Relaxed structures from a DFT study of interstitial C at the Si core of the Frank partial of vacancy type in SiC (P63mc)

They can include metastable forms and reference structures, such as a clean host or a free molecule. Learned potentials proposed many of the starting structures, and made any amorphous part.

The defect in the perfect supercell (C385Si384), relaxed in r2SCAN:
769
Lattice="15.992 -20.1532 0 15.992 20.1532 0 0 0 12.3107" pbc="T T T"
C 15.992 -18.294 0.003
Si 17.817 -17.731 0.007
C 17.844 -15.872 0.018
C 10.664 -13.234 0.002
C 21.32 -13.228 0.003
C 15.963 -12.73 0.049
Si 14.131 -12.494 0.038
C 8.887 -10.707 0
Si 10.663 -10.08 0
C 10.664 -8.191 -0.001
Si 7.11 -7.565 0
C 7.11 -5.671 0
C 23.103 -5.665 -0.001
Si 5.333 -5.05 0
Si 26.653 -5.052 0
Si 10.662 -5.039 -0.001
C 5.333 -3.162 0.001
C 10.661 -3.151 -0.001
C 26.651 -3.165 0.001
C 21.325 -3.149 -0.001
Si 3.557 -2.538 0.001
Si 8.884 -2.523 0
Si 24.876 -2.528 0
C 30.204 -0.65 0.002
C 3.556 -0.645 0.002
C 8.884 -0.629 0.001
C 14.215 -0.624 -0.001
C 19.547 -0.625 -0.001
C 24.874 -0.634 0
Si 5.331 -0.011 0.001
Si 10.661 -0.004 0
Si 15.993 -0.001 -0.001
Si 21.323 -0.004 0
Si 26.649 -0.016 0.001
C 5.329 1.879 0.001
C 10.66 1.884 0
C 15.992 1.886 0
C 21.323 1.884 0
C 26.65 1.874 0.002
Si 7.106 2.514 0.001
Si 12.437 2.516 0
Si 17.769 2.516 0
Si 23.1 2.513 0.001
Si 28.427 2.493 0.002
C 7.104 4.409 0
C 12.437 4.41 0
C 17.77 4.41 0
C 23.101 4.408 0.001
C 28.429 4.393 0.004
Si 5.324 5.034 -0.001
Si 10.66 5.032 0
Si 15.992 5.032 0
Si 21.324 5.032 0.001
Si 26.653 5.028 0.003
C 10.661 6.921 -0.001
C 15.993 6.92 0
C 21.325 6.92 0.001
Si 14.216 7.55 0
Si 8.884 7.552 -0.001
Si 19.547 7.55 0
Si 24.878 7.551 0.001
C 14.216 9.444 -0.001
C 19.548 9.444 0
Si 10.662 10.068 -0.001
Si 15.993 10.066 0
Si 21.325 10.068 0
C 10.662 11.956 -0.001
C 15.994 11.954 0
C 21.325 11.956 0
Si 12.439 12.584 0
Si 17.771 12.583 0
C 12.439 14.478 0
C 17.771 14.477 0.001
Si 15.993 15.097 0.001
C 15.993 16.983 0.001
Si 14.214 17.61 0.001
Si 15.992 20.115 0.003
Si 13.327 -15.136 1.536
Si 18.653 -15.137 1.546
C 18.63 -13.229 1.527
Si 11.539 -12.602 1.549
C 11.549 -10.704 1.542
C 22.212 -10.703 1.535
Si 13.317 -10.046 1.547
Si 18.674 -10.047 1.537
C 7.998 -8.195 1.539
C 13.324 -8.168 1.543
C 18.667 -8.167 1.536
C 23.99 -8.193 1.537
Si 9.774 -7.561 1.538
Si 25.766 -7.566 1.538
Si 15.107 -7.549 1.531
Si 20.442 -7.549 1.535
C 9.774 -5.666 1.538
C 15.105 -5.655 1.535
C 20.439 -5.656 1.536
C 25.766 -5.672 1.539
Si 7.998 -5.045 1.539
Si 13.328 -5.036 1.538
Si 18.66 -5.035 1.536
Si 23.99 -5.045 1.538
C 2.668 -3.167 1.541
C 7.997 -3.156 1.539
C 23.989 -3.156 1.539
C 29.317 -3.167 1.54
C 13.327 -3.148 1.538
C 18.659 -3.147 1.537
Si 6.22 -2.529 1.54
Si 11.55 -2.52 1.538
Si 16.882 -2.517 1.537
Si 22.212 -2.522 1.539
Si 27.539 -2.537 1.539
C 0.89 -0.65 1.543
C 6.219 -0.633 1.54
C 11.55 -0.626 1.539
C 16.881 -0.624 1.538
C 22.212 -0.628 1.539
C 27.535 -0.644 1.54
Si 7.996 -0.006 1.539
Si 13.327 -0.002 1.538
Si 18.658 -0.002 1.538
Si 23.988 -0.007 1.54
Si 29.31 -0.034 1.542
C 29.303 1.849 1.544
C 7.995 1.883 1.539
C 13.326 1.886 1.538
C 18.658 1.886 1.539
C 23.988 1.882 1.54
Si 4.446 2.506 1.544
Si 9.772 2.515 1.539
Si 15.103 2.516 1.538
Si 20.435 2.515 1.539
Si 25.764 2.51 1.541
C 4.441 4.407 1.544
C 9.771 4.409 1.539
C 15.103 4.41 1.539
C 20.435 4.409 1.54
C 25.765 4.406 1.541
Si 7.994 5.033 1.538
Si 13.326 5.032 1.539
Si 18.658 5.032 1.539
Si 23.989 5.031 1.54
C 7.996 6.921 1.538
C 13.327 6.92 1.538
C 18.659 6.92 1.539
C 23.99 6.92 1.54
Si 16.882 7.55 1.539
Si 6.219 7.554 1.536
Si 11.55 7.551 1.538
Si 22.213 7.551 1.54
C 11.551 9.445 1.538
C 16.882 9.444 1.539
C 22.213 9.445 1.539
Si 7.997 10.071 1.536
Si 13.328 10.066 1.538
Si 18.659 10.066 1.539
Si 23.99 10.07 1.539
C 13.328 11.954 1.539
C 18.66 11.954 1.539
Si 15.105 12.583 1.539
Si 20.436 12.585 1.539
C 15.104 14.476 1.54
C 20.437 14.479 1.539
Si 13.327 15.099 1.54
Si 18.66 15.099 1.54
Si 16.882 17.61 1.541
Si 15.083 -17.712 1.577
C 15.081 -15.828 1.578
C 13.319 -13.239 1.55
Si 16.892 -12.493 1.628
C 16.898 -10.628 1.562
Si 2.673 -0.039 1.55
C 2.678 1.838 1.56
C 15.998 -18.304 3.094
Si 17.771 -17.66 3.083
C 17.768 -15.76 3.083
Si 15.997 -15.135 3.076
C 10.657 -13.234 3.084
C 15.988 -13.238 3.084
C 21.319 -13.232 3.074
Si 14.213 -12.593 3.083
Si 19.544 -12.6 3.072
C 8.885 -10.707 3.079
C 14.218 -10.694 3.073
C 19.55 -10.702 3.072
Si 10.66 -10.079 3.08
Si 21.326 -10.079 3.074
Si 15.991 -10.044 3.086
C 10.662 -8.19 3.078
C 15.989 -8.166 3.08
C 21.325 -8.189 3.075
Si 7.109 -7.565 3.078
Si 23.102 -7.562 3.076
Si 12.437 -7.548 3.08
Si 17.772 -7.547 3.075
C 7.11 -5.671 3.078
C 12.438 -5.656 3.078
C 17.77 -5.655 3.076
C 23.101 -5.667 3.077
Si 5.333 -5.05 3.078
Si 10.661 -5.039 3.077
Si 15.992 -5.034 3.075
Si 21.325 -5.039 3.077
Si 26.654 -5.05 3.078
C 5.334 -3.163 3.079
C 10.661 -3.151 3.077
C 21.324 -3.151 3.077
C 26.653 -3.162 3.079
C 15.993 -3.147 3.076
Si 3.557 -2.539 3.083
Si 8.885 -2.523 3.078
Si 14.216 -2.518 3.076
Si 19.547 -2.519 3.076
Si 24.877 -2.527 3.078
C 3.559 -0.648 3.087
C 8.884 -0.629 3.078
C 14.216 -0.624 3.077
C 19.547 -0.625 3.077
C 24.876 -0.632 3.079
C 30.207 -0.645 3.081
Si 5.333 -0.012 3.081
Si 10.661 -0.004 3.078
Si 15.993 -0.001 3.077
Si 21.323 -0.004 3.078
Si 26.652 -0.012 3.079
C 5.333 1.878 3.082
C 10.661 1.885 3.078
C 15.992 1.886 3.077
C 21.323 1.884 3.078
C 26.651 1.877 3.08
Si 7.108 2.513 3.08
Si 12.438 2.516 3.077
Si 17.769 2.516 3.078
Si 23.1 2.514 3.079
Si 28.426 2.505 3.083
C 7.107 4.408 3.079
C 12.438 4.41 3.077
C 17.77 4.41 3.078
C 23.101 4.408 3.079
C 28.43 4.403 3.079
Si 5.331 5.032 3.079
Si 10.66 5.032 3.077
Si 15.992 5.032 3.078
Si 21.324 5.032 3.079
Si 26.653 5.029 3.081
C 10.662 6.92 3.077
C 15.993 6.92 3.078
C 21.324 6.92 3.078
Si 14.216 7.55 3.077
Si 8.885 7.552 3.076
Si 19.547 7.55 3.078
Si 24.874 7.552 3.081
C 8.886 9.446 3.075
C 14.217 9.444 3.077
C 19.548 9.444 3.078
Si 10.662 10.068 3.076
Si 15.994 10.066 3.078
Si 21.325 10.068 3.078
C 10.663 11.956 3.077
C 15.994 11.954 3.078
C 21.325 11.956 3.078
Si 12.439 12.585 3.078
Si 17.771 12.583 3.078
C 12.439 14.479 3.079
C 17.77 14.477 3.079
Si 15.993 15.098 3.079
C 15.993 16.985 3.08
Si 14.215 17.615 3.08
Si 15.996 20.119 3.087
Si 15.105 -17.648 4.623
C 15.106 -15.75 4.617
Si 13.329 -15.123 4.618
Si 18.657 -15.123 4.621
C 13.326 -13.231 4.62
C 18.656 -13.232 4.613
Si 11.55 -12.6 4.62
Si 16.879 -12.6 4.624
C 11.551 -10.704 4.617
C 16.879 -10.701 4.61
C 22.214 -10.705 4.612
Si 13.327 -10.075 4.617
Si 18.659 -10.077 4.611
C 7.997 -8.195 4.617
C 13.326 -8.185 4.615
C 18.658 -8.187 4.612
C 23.99 -8.194 4.615
Si 9.773 -7.561 4.616
Si 20.436 -7.558 4.613
Si 25.766 -7.566 4.616
Si 15.101 -7.544 4.616
C 9.773 -5.666 4.616
C 15.102 -5.653 4.615
C 20.435 -5.663 4.614
C 25.766 -5.671 4.617
Si 7.997 -5.045 4.617
Si 13.326 -5.033 4.616
Si 18.659 -5.036 4.614
Si 23.989 -5.045 4.616
C 2.667 -3.167 4.62
C 7.997 -3.156 4.617
C 23.989 -3.156 4.616
C 29.318 -3.164 4.618
C 13.327 -3.147 4.616
C 18.659 -3.148 4.615
Si 6.221 -2.528 4.618
Si 11.55 -2.519 4.616
Si 16.882 -2.517 4.615
Si 22.212 -2.522 4.616
Si 27.542 -2.531 4.617
C 0.893 -0.647 4.623
C 6.221 -0.633 4.619
C 11.55 -0.626 4.616
C 16.881 -0.624 4.615
C 22.212 -0.628 4.616
C 27.542 -0.635 4.617
Si 2.668 -0.017 4.622
Si 7.997 -0.006 4.618
Si 13.327 -0.002 4.616
Si 18.658 -0.002 4.616
Si 23.988 -0.007 4.617
Si 29.319 -0.015 4.619
C 2.667 1.874 4.623
C 7.996 1.883 4.618
C 13.326 1.886 4.616
C 18.658 1.886 4.616
C 23.988 1.882 4.618
C 29.319 1.876 4.619
Si 4.443 2.511 4.62
Si 9.773 2.515 4.617
Si 15.104 2.516 4.616
Si 20.435 2.515 4.617
Si 25.764 2.511 4.619
C 4.441 4.407 4.618
C 9.772 4.409 4.617
C 15.104 4.41 4.616
C 20.435 4.409 4.617
C 25.766 4.406 4.619
Si 7.995 5.033 4.617
Si 13.326 5.032 4.616
Si 18.658 5.032 4.617
Si 23.989 5.032 4.618
C 7.995 6.921 4.614
C 13.328 6.92 4.616
C 18.659 6.92 4.617
C 23.988 6.92 4.619
Si 16.882 7.55 4.617
Si 6.218 7.553 4.614
Si 11.551 7.551 4.615
Si 22.212 7.551 4.618
C 11.552 9.444 4.615
C 16.882 9.444 4.616
C 22.213 9.445 4.617
Si 7.998 10.07 4.614
Si 13.328 10.067 4.616
Si 18.659 10.066 4.617
Si 23.989 10.07 4.618
C 13.328 11.954 4.616
C 18.659 11.954 4.617
Si 15.105 12.583 4.617
Si 20.436 12.585 4.617
C 15.104 14.477 4.617
C 20.436 14.479 4.617
Si 13.327 15.101 4.617
Si 18.659 15.099 4.618
Si 16.883 17.614 4.62
C 19.549 -10.702 6.147
Si 15.993 -10.072 6.147
C 15.991 -8.181 6.149
C 15.994 -18.278 6.159
Si 17.77 -17.643 6.16
C 17.769 -15.746 6.161
Si 15.992 -15.121 6.16
C 10.661 -13.232 6.158
C 15.99 -13.231 6.15
C 21.323 -13.231 6.153
Si 14.215 -12.598 6.16
Si 19.547 -12.598 6.154
C 8.886 -10.706 6.156
C 14.216 -10.701 6.154
Si 10.663 -10.08 6.156
Si 21.326 -10.08 6.151
C 10.661 -8.191 6.154
C 21.324 -8.19 6.152
Si 7.109 -7.564 6.155
Si 12.437 -7.555 6.153
Si 17.769 -7.554 6.151
Si 23.101 -7.562 6.153
C 7.109 -5.67 6.155
C 12.437 -5.66 6.153
C 17.769 -5.659 6.152
C 23.101 -5.667 6.154
Si 5.332 -5.049 6.156
Si 10.661 -5.04 6.154
Si 15.992 -5.032 6.152
Si 21.324 -5.041 6.153
Si 26.654 -5.048 6.155
C 5.332 -3.16 6.156
C 10.662 -3.152 6.155
C 21.324 -3.152 6.154
C 26.654 -3.159 6.155
C 15.994 -3.145 6.153
Si 3.556 -2.533 6.157
Si 8.885 -2.524 6.156
Si 14.216 -2.517 6.154
Si 19.547 -2.519 6.154
Si 24.877 -2.526 6.155
C 3.557 -0.637 6.159
C 8.885 -0.629 6.156
C 14.216 -0.623 6.155
C 19.547 -0.625 6.154
C 24.877 -0.631 6.155
C 30.208 -0.638 6.157
Si 5.332 -0.009 6.157
Si 10.661 -0.003 6.155
Si 15.993 -0.001 6.154
Si 21.323 -0.004 6.155
Si 26.654 -0.009 6.156
C 5.331 1.88 6.158
C 10.661 1.885 6.155
C 15.992 1.886 6.155
C 21.323 1.884 6.155
C 26.655 1.88 6.157
Si 7.107 2.514 6.157
Si 12.438 2.516 6.155
Si 17.769 2.516 6.155
Si 23.1 2.514 6.156
Si 28.431 2.511 6.159
C 7.106 4.409 6.156
C 12.438 4.409 6.155
C 17.77 4.41 6.155
C 23.101 4.408 6.157
C 28.433 4.407 6.159
Si 5.329 5.033 6.157
Si 10.661 5.032 6.155
Si 15.992 5.032 6.155
Si 21.324 5.032 6.156
Si 26.656 5.032 6.158
C 10.663 6.92 6.154
C 15.993 6.92 6.155
C 21.324 6.92 6.157
Si 14.216 7.55 6.155
Si 8.886 7.552 6.153
Si 19.547 7.55 6.156
Si 24.877 7.552 6.157
C 8.888 9.446 6.152
C 14.216 9.444 6.155
C 19.548 9.444 6.156
Si 10.664 10.068 6.154
Si 15.993 10.066 6.155
Si 21.324 10.068 6.156
C 10.663 11.956 6.154
C 15.993 11.953 6.155
C 21.325 11.956 6.156
Si 12.439 12.585 6.155
Si 17.77 12.583 6.156
C 12.439 14.479 6.155
C 17.77 14.476 6.156
Si 15.992 15.098 6.156
C 15.992 16.985 6.156
Si 14.216 17.619 6.156
Si 15.994 20.137 6.158
Si 15.105 -17.643 7.695
C 15.109 -15.746 7.7
Si 13.332 -15.12 7.7
Si 18.654 -15.115 7.702
C 13.325 -13.229 7.701
C 18.657 -13.224 7.694
Si 11.552 -12.599 7.696
Si 16.876 -12.585 7.68
C 11.552 -10.703 7.694
C 16.886 -10.691 7.673
C 22.218 -10.704 7.687
Si 13.329 -10.073 7.693
Si 18.663 -10.072 7.684
C 7.997 -8.195 7.694
C 13.326 -8.183 7.69
C 18.659 -8.183 7.689
C 23.991 -8.193 7.691
Si 9.773 -7.561 7.693
Si 20.437 -7.556 7.691
Si 25.767 -7.565 7.692
Si 15.102 -7.544 7.686
C 9.774 -5.666 7.693
C 15.102 -5.652 7.688
C 20.436 -5.662 7.692
C 25.766 -5.671 7.692
Si 7.997 -5.045 7.694
Si 13.326 -5.033 7.69
Si 18.659 -5.036 7.691
Si 23.99 -5.044 7.692
C 2.667 -3.167 7.694
C 7.997 -3.156 7.694
C 23.989 -3.156 7.693
C 29.318 -3.165 7.693
C 13.327 -3.146 7.692
C 18.659 -3.148 7.692
Si 6.221 -2.528 7.695
Si 11.55 -2.519 7.694
Si 16.882 -2.517 7.692
Si 22.212 -2.522 7.692
Si 27.542 -2.531 7.694
C 0.893 -0.648 7.691
C 6.221 -0.633 7.695
C 11.55 -0.626 7.694
C 16.881 -0.623 7.693
C 22.212 -0.628 7.693
C 27.542 -0.635 7.695
Si 2.667 -0.014 7.695
Si 7.997 -0.006 7.695
Si 13.327 -0.002 7.694
Si 18.658 -0.002 7.693
Si 23.988 -0.007 7.694
Si 29.319 -0.014 7.696
C 2.665 1.878 7.698
C 7.996 1.883 7.695
C 13.326 1.886 7.694
C 18.658 1.886 7.694
C 23.988 1.882 7.695
C 29.32 1.877 7.697
Si 4.442 2.514 7.697
Si 9.773 2.515 7.694
Si 15.104 2.516 7.694
Si 20.435 2.515 7.694
Si 25.764 2.512 7.695
C 4.439 4.409 7.697
C 9.773 4.409 7.694
C 15.104 4.41 7.694
C 20.435 4.409 7.695
C 25.766 4.407 7.696
Si 7.996 5.033 7.694
Si 13.326 5.032 7.694
Si 18.658 5.032 7.695
Si 23.989 5.032 7.695
C 8 6.921 7.691
C 13.327 6.92 7.694
C 18.659 6.92 7.695
C 23.991 6.92 7.697
Si 16.882 7.55 7.694
Si 6.225 7.554 7.69
Si 11.55 7.551 7.693
Si 22.213 7.551 7.695
C 11.551 9.445 7.693
C 16.882 9.444 7.694
C 22.213 9.445 7.695
Si 8 10.071 7.69
Si 13.328 10.066 7.693
Si 18.659 10.066 7.694
Si 23.989 10.07 7.694
C 13.328 11.954 7.694
C 18.659 11.954 7.695
Si 15.105 12.583 7.694
Si 20.436 12.585 7.695
C 15.104 14.477 7.694
C 20.436 14.479 7.695
Si 13.327 15.1 7.694
Si 18.659 15.099 7.694
Si 16.883 17.613 7.693
C 15.999 -18.309 9.22
Si 17.768 -17.648 9.238
C 17.763 -15.745 9.245
C 10.666 -13.233 9.237
C 15.98 -13.205 9.199
C 21.334 -13.23 9.226
Si 14.223 -12.58 9.233
Si 19.565 -12.585 9.227
C 8.886 -10.706 9.233
C 14.221 -10.684 9.233
C 19.562 -10.691 9.216
Si 10.662 -10.08 9.231
Si 21.331 -10.075 9.225
Si 16.006 -10.046 9.209
C 10.663 -8.19 9.231
C 15.989 -8.162 9.217
C 21.329 -8.186 9.229
Si 7.11 -7.565 9.233
Si 23.104 -7.56 9.23
Si 12.437 -7.548 9.226
Si 17.772 -7.547 9.227
C 7.11 -5.67 9.233
C 12.438 -5.656 9.229
C 17.771 -5.654 9.229
C 23.103 -5.665 9.231
Si 26.654 -5.05 9.231
Si 5.333 -5.05 9.233
Si 10.661 -5.039 9.231
Si 15.993 -5.034 9.229
Si 21.326 -5.038 9.23
C 5.333 -3.162 9.233
C 10.661 -3.151 9.232
C 26.652 -3.163 9.231
C 15.993 -3.146 9.231
C 21.325 -3.15 9.23
Si 3.557 -2.537 9.231
Si 8.885 -2.523 9.233
Si 14.216 -2.517 9.232
Si 19.547 -2.519 9.231
Si 24.876 -2.527 9.232
C 3.558 -0.646 9.229
C 8.884 -0.629 9.234
C 14.215 -0.624 9.232
C 19.547 -0.625 9.232
C 24.875 -0.632 9.232
C 30.207 -0.647 9.233
Si 5.332 -0.01 9.233
Si 10.661 -0.003 9.233
Si 15.993 -0.001 9.232
Si 21.323 -0.004 9.232
Si 26.651 -0.013 9.233
C 5.332 1.88 9.233
C 10.661 1.885 9.233
C 15.992 1.886 9.233
C 21.323 1.884 9.233
C 26.651 1.877 9.234
Si 7.108 2.514 9.233
Si 12.438 2.516 9.233
Si 17.769 2.516 9.233
Si 23.1 2.513 9.233
Si 28.426 2.505 9.234
C 7.107 4.409 9.233
C 12.438 4.41 9.233
C 17.77 4.41 9.233
C 23.101 4.408 9.234
C 28.427 4.405 9.238
Si 5.329 5.035 9.235
Si 10.66 5.032 9.233
Si 15.992 5.032 9.233
Si 21.324 5.032 9.234
Si 26.653 5.031 9.235
C 10.662 6.921 9.232
C 15.993 6.92 9.233
C 21.325 6.92 9.234
Si 8.884 7.552 9.232
Si 14.216 7.55 9.233
Si 19.547 7.55 9.233
Si 24.88 7.552 9.235
C 8.886 9.447 9.231
C 14.216 9.444 9.232
C 19.548 9.444 9.233
Si 10.662 10.068 9.232
Si 15.993 10.066 9.233
Si 21.325 10.068 9.233
C 10.663 11.956 9.232
C 15.994 11.954 9.233
C 21.325 11.956 9.233
Si 12.439 12.585 9.232
Si 17.77 12.583 9.233
C 12.439 14.479 9.232
C 17.77 14.477 9.233
Si 15.993 15.098 9.233
C 15.993 16.985 9.232
Si 14.215 17.614 9.232
Si 15.997 20.118 9.226
Si 15.992 -15.11 9.253
Si 15.076 -17.733 10.735
C 15.051 -15.874 10.715
Si 16.911 -12.559 10.721
C 16.921 -10.634 10.702
Si 18.672 -10.046 10.746
Si 13.324 -15.138 10.78
Si 18.642 -15.108 10.782
C 13.35 -13.23 10.792
C 18.696 -13.204 10.763
Si 11.556 -12.601 10.774
C 11.551 -10.703 10.769
C 22.212 -10.703 10.768
Si 7.998 -10.083 10.772
Si 13.319 -10.047 10.759
C 7.998 -8.195 10.772
C 13.324 -8.167 10.764
C 18.673 -8.163 10.766
C 23.991 -8.193 10.77
Si 9.775 -7.561 10.771
Si 25.767 -7.566 10.77
Si 15.107 -7.547 10.765
Si 20.444 -7.546 10.768
C 9.775 -5.666 10.771
C 15.105 -5.654 10.768
C 20.441 -5.654 10.769
C 25.766 -5.671 10.771
Si 7.998 -5.045 10.772
Si 13.327 -5.035 10.769
Si 18.661 -5.035 10.769
Si 23.99 -5.044 10.77
C 2.668 -3.167 10.772
C 7.997 -3.156 10.772
C 23.989 -3.156 10.771
C 29.317 -3.167 10.772
C 13.327 -3.147 10.77
C 18.66 -3.147 10.77
Si 6.22 -2.528 10.772
Si 11.55 -2.52 10.771
Si 16.882 -2.517 10.77
Si 22.212 -2.522 10.77
Si 27.537 -2.539 10.772
C 0.89 -0.649 10.772
C 6.219 -0.633 10.773
C 11.55 -0.626 10.772
C 16.881 -0.624 10.771
C 22.212 -0.628 10.771
C 27.532 -0.648 10.772
Si 2.671 -0.034 10.766
Si 7.996 -0.006 10.773
Si 13.327 -0.002 10.771
Si 18.658 -0.002 10.771
Si 23.988 -0.007 10.772
Si 29.307 -0.04 10.772
C 2.676 1.846 10.76
C 29.296 1.837 10.772
C 7.995 1.883 10.773
C 13.326 1.886 10.772
C 18.658 1.886 10.772
C 23.988 1.881 10.773
Si 4.444 2.513 10.771
Si 9.772 2.515 10.772
Si 15.103 2.516 10.772
Si 20.435 2.515 10.772
Si 25.764 2.51 10.773
C 4.436 4.41 10.77
C 9.771 4.409 10.772
C 15.103 4.41 10.772
C 20.435 4.409 10.772
C 25.766 4.406 10.774
Si 7.994 5.033 10.772
Si 13.326 5.032 10.772
Si 18.658 5.032 10.772
Si 23.989 5.031 10.773
C 7.996 6.922 10.772
C 13.327 6.92 10.771
C 18.659 6.92 10.772
C 23.99 6.92 10.773
Si 16.882 7.55 10.772
Si 6.218 7.554 10.771
Si 11.55 7.551 10.771
Si 22.213 7.551 10.773
C 11.551 9.445 10.771
C 16.882 9.444 10.772
C 22.214 9.445 10.772
Si 7.997 10.071 10.77
Si 13.328 10.066 10.771
Si 18.659 10.066 10.772
C 13.328 11.954 10.771
C 18.659 11.954 10.772
Si 15.105 12.583 10.772
Si 20.436 12.585 10.772
C 15.104 14.476 10.772
C 20.437 14.479 10.772
Si 13.327 15.099 10.771
Si 18.659 15.099 10.772
Si 16.882 17.611 10.772
C 16.275 -13.956 11.823
Si 15.995 -15.587 12.304
Si 19.545 -12.579 12.302
C 19.544 -10.684 12.304
C 14.184 -10.629 12.309
Si 16.011 -10.084 12.277
Si 21.324 -10.074 12.306
C 15.996 -8.182 12.302
C 21.328 -8.185 12.308
Si 23.104 -7.56 12.309
Si 12.438 -7.549 12.308
Si 17.773 -7.547 12.303
C 12.438 -5.657 12.309
C 17.771 -5.654 12.307
Si 15.994 -5.033 12.307
Si 21.327 -5.036 12.309
C 15.993 -3.146 12.309
Si 14.216 -2.518 12.309
Si 19.547 -2.519 12.309
C 8.885 9.447 12.309
